DFT results

## cubic HfN in Fm-3m, vacancy-assisted K migration, substitutional on the Hf site, paired with V_Hf
optB86b-vdW on r2SCAN geometries results
remark: not checked against measurements; activation energies built on it missed their lab check
activation energy for migration in three dimensions: 4.46 eV
E_saddle,max (solute hops) − E_min (solute–vacancy pair): 2.86 eV

## interstitial Fe in amorphous Si3N4, charge state q = -1, electron chemical potential at midgap, average over the cells' most stable sites
r2SCAN+rVV10 on r2SCAN geometries results
remark: not checked against measurements; a learned potential made the glass; the guest binds to a flaw of the glass in some cells
dissolution energy relative to bulk Fe: 1.81 eV
formation energy with μ_Fe set to the energy of an isolated Fe atom: -3.07 eV

## bare Al(111), surface Al atom (bonded to 4 Al, and to C of the adsorbate; 0.4 Å above the adsorbate-free surface's top heavy atom; one of 2 alike) beside the adsorbed product of the step Et* → CH2=CH2* + H* (earlier: Et is adsorbed alone), coverage 0.91 per nm²
RPBE ΔSCF on r2SCAN+rVV10 geometries results
remark: its lab check passed, but had no case like this; the product may have lower forms
Al 2p3/2 BE (vs. EF, one-point calibration to experiment): 72.66 eV
binding energy offset of the aluminum 2p3/2 photoemission peak from the substrate's own peak: 0.02 eV

## additional O atom in a-Ru50Ti50, in one cell, at the most stable site, with nearby atoms Ti 1.99, Ti 2.04, Ti 2.06, Ti 2.07, Ru 2.15 Å away
r2SCAN meta-GGA results
remark: a learned potential made the glass
atoms-in-molecules (AIM) net charge on the O atom: -1.35 e
estimated partial volume per O atom: 4.0 Å^3
largest displacement of any host atom (here Ru): 0.22 Å